Computed values

| Crystal | Case | Method | Remark | Result |
|---|---|---|---|---|
| amorphous mixed oxide of indium, gallium and zinc in the atomic proportions 1:3:6 | O atom (bonded to 1 In, 1 Ga and 1 Zn; 3.35 Å from the defect) at an O vacancy holding two H (charge +2; as one H on metal and a hydroxyl; the missing O was bonded to 3 In and 1 Zn; nearest metals In at 2.2 Å, In at 2.4 Å, Zn at 2.5 Å, In at 3.1 Å and In at 3.2 Å) | r2SCAN | such values missed their lab check; a learned potential made the glass | ¹⁷O quadrupolar coupling constant C_Q 4.36 MHz; electric field gradient asymmetry parameter 0.85 |
| amorphous mixed oxide of indium, gallium and zinc in the atomic proportions 2:1:3 | O atom (bonded to 1 In, 1 Ga and 1 Zn at 1.81 to 2.12 Å), defect-free, melt-quenched sample 5 | r²SCAN with semicore states | such values missed their lab check; a learned potential made the glass | ¹⁷O quadrupolar coupling constant C_Q 4.26 MHz |
| amorphous In-Zn mixed oxide with a molar In-to-Zn ratio of 1:5 | O atom (bonded to 4 Zn at 1.93 to 2.04 Å), defect-free, melt-quenched sample 4 | LAK on r²SCAN geometries | such values missed their lab check; a learned potential made the glass | ¹⁷O quadrupolar coupling constant C_Q -2.23 MHz |
| amorphous In-Zn mixed oxide with a molar In-to-Zn ratio of 2:1 | O atom (bonded to 4 In at 2.16 to 2.43 Å), defect-free, melt-quenched sample 3 | LAK on r²SCAN geometries | such values missed their lab check; a learned potential made the glass | ¹⁷O quadrupolar coupling constant C_Q 1.80 MHz |
| Ga2O3 (amorphous) | O atom (bonded to 3 Ga; 3.62 Å from the defect) at an O vacancy holding one H (charge +1; as H on metal; the missing O was bonded to 3 Ga; nearest metals Ga at 1.9 Å, Ga at 2.1 Å, Ga at 2.1 Å, Ga at 3.0 Å and Ga at 3.2 Å) | HSE06 on r²SCAN geometries | such values missed their lab check; a learned potential made the glass | ¹⁷O quadrupolar coupling constant C_Q 5.32 MHz |
| amorphous In-Ga mixed oxide with a molar In-to-Ga ratio of 3:1 | O atom (bonded to 4 In; 3.18 Å from the defect) at an O vacancy (charge +2; the missing O was bonded to 2 In and 1 Ga; nearest metals Ga at 2.0 Å, In at 2.5 Å, In at 3.0 Å, In at 3.2 Å and Ga at 3.4 Å) | LAK on r²SCAN geometries | such values missed their lab check; a learned potential made the glass; includes a lasting rearrangement of the glass | ¹⁷O quadrupolar coupling constant C_Q -4.85 MHz |
| amorphous In-Ga mixed oxide with a molar In-to-Ga ratio of 1:1 | O atom (bonded to 3 In and 1 Ga at 1.87 to 2.31 Å), defect-free, melt-quenched sample 8 | LAK on r²SCAN geometries | such values missed their lab check; a learned potential made the glass | ¹⁷O quadrupolar coupling constant C_Q -3.17 MHz |
| amorphous In-Ga mixed oxide with a molar In-to-Ga ratio of 1:2 | O atom (bonded to 1 In and 2 Ga; 3.85 Å from the defect) at interstitial H (charge -1; as a hydroxyl; nearest metals Ga at 2.4 Å, In at 2.6 Å, Ga at 2.7 Å, Ga at 2.8 Å and Ga at 3.1 Å) | LAK on r²SCAN geometries | such values missed their lab check; a learned potential made the glass; metals trap two of the electrons, and in HSE06 such forms are almost never as stable as charge +1; includes a lasting rearrangement of the glass | ¹⁷O quadrupolar coupling constant C_Q 4.83 MHz |
| amorphous In-Ga-Zn oxide (In:Ga:Zn = 1:4:1) | O atom (bonded to 3 Ga; to 3 Ga and 1 Zn without the defect; 2.86 Å from the defect) at interstitial H (charge -1; as a hydroxyl; nearest metals Ga at 2.4 Å, Zn at 2.5 Å, Ga at 2.8 Å, In at 2.8 Å and Zn at 3.0 Å) | r2SCAN | such values missed their lab check; a learned potential made the glass; metals trap two of the electrons, and in HSE06 such forms are almost never as stable as charge +1 | ¹⁷O quadrupolar coupling constant C_Q 5.27 MHz; electric field gradient asymmetry parameter 0.26 |
| amorphous In-Zn mixed oxide with a molar In-to-Zn ratio of 1:3 | O atom (bonded to 1 In and 3 Zn; 3.06 Å from the defect) at an O vacancy with one H 4.1 Å away (charge -1; as H on metal; the missing O was bonded to 1 In and 3 Zn; the metals nearest to the vacant site are In at 1.4 Å, Zn at 1.8 Å, Zn at 2.1 Å, Zn at 2.7 Å and Zn at 3.3 Å) | r2SCAN | such values missed their lab check; a learned potential made the glass; it may ionize in a larger cell; metals trap two of the electrons, and in HSE06 such forms are almost never as stable as charge +1 | ¹⁷O quadrupolar coupling constant C_Q -1.41 MHz; electric field gradient asymmetry parameter 0.47 |
| amorphous mixed oxide of indium, gallium and zinc in the atomic proportions 10:1:1 | O atom (bonded to 2 In and 2 Zn; 3.00 Å from the defect) at interstitial H (charge -1; as a hydroxyl; nearest metals In at 2.7 Å, In at 2.8 Å, Zn at 2.9 Å, In at 3.2 Å and In at 3.3 Å) | r2SCAN | such values missed their lab check; a learned potential made the glass; it may ionize in a larger cell; metals trap two of the electrons, and in HSE06 such forms are almost never as stable as charge +1 | ¹⁷O quadrupolar coupling constant C_Q 1.67 MHz; electric field gradient asymmetry parameter 0.10 |
| amorphous In-Zn oxide (In:Zn = 5:1) | O atom (bonded to 4 In; 3.35 Å from the defect) (the higher in coupling of 2 such) at an O vacancy with one H 3.7 Å away (charge -1; as H on metal; the missing O was bonded to 3 In; the metals nearest to the vacant site are In at 1.9 Å, In at 2.0 Å, In at 2.4 Å, In at 2.7 Å and Zn at 4.0 Å) | HSE06 on r²SCAN geometries | such values missed their lab check; a learned potential made the glass; the structure isn't a minimum in HSE06; it may ionize in a larger cell; metals trap two of the electrons, and in HSE06 such forms are almost never as stable as charge +1 | ¹⁷O quadrupolar coupling constant C_Q 2.87 MHz |
| amorphous mixed oxide of indium, gallium and zinc in the atomic proportions 3:1:2 | O atom (bonded to 1 In and 2 Ga; 2.68 Å from the defect) at an O vacancy with one H 2.8 Å away (charge -1; as H on metal; the missing O was bonded to 2 In, 1 Ga and 1 Zn; the metals nearest to the vacant site are In at 1.5 Å, In at 2.1 Å, Zn at 2.2 Å, Ga at 2.2 Å and Ga at 3.4 Å) | HSE06 on r²SCAN geometries | such values missed their lab check; a learned potential made the glass; metals trap two of the electrons, and in HSE06 such forms are almost never as stable as charge +1 | ¹⁷O quadrupolar coupling constant C_Q 5.45 MHz |
| amorphous In-Ga mixed oxide with a molar In-to-Ga ratio of 1:5 | O atom (bonded to 1 In and 2 Ga; 3.80 Å from the defect) at an O vacancy holding one H (charge -1; as H on metal; the missing O was bonded to 1 In and 2 Ga; nearest metals Ga at 1.8 Å, In at 2.1 Å, Ga at 2.1 Å, Ga at 3.4 Å and Ga at 3.6 Å) | r2SCAN | such values missed their lab check; a learned potential made the glass; metals trap two of the electrons, and in HSE06 such forms are almost never as stable as charge +1 | ¹⁷O quadrupolar coupling constant C_Q 5.33 MHz; electric field gradient asymmetry parameter 0.45 |
| amorphous mixed oxide of indium, gallium and zinc in the atomic proportions 3:2:1 | O atom (bonded to 2 In and 1 Ga; 3.13 Å from the defect) at an O vacancy (charge 0; the missing O was bonded to 2 In and 2 Ga; nearest metals Ga at 1.7 Å, Ga at 1.8 Å, In at 2.0 Å, In at 2.4 Å and In at 3.5 Å) | r2SCAN | such values missed their lab check; a learned potential made the glass; includes a lasting rearrangement of the glass | ¹⁷O quadrupolar coupling constant C_Q 5.75 MHz; electric field gradient asymmetry parameter 0.32 |
| amorphous mixed oxide of indium, gallium and zinc in the atomic proportions 3:1:1 | O atom (bonded to 2 In and 1 Ga; 2.99 Å from the defect) at an O vacancy holding one H (charge +1; as H on metal; the missing O was bonded to 3 In; nearest metals In at 2.0 Å, In at 2.1 Å, In at 2.3 Å, Zn at 2.8 Å and Ga at 3.3 Å) | r2SCAN | such values missed their lab check; a learned potential made the glass; includes a lasting rearrangement of the glass | ¹⁷O quadrupolar coupling constant C_Q 4.68 MHz; electric field gradient asymmetry parameter 0.68 |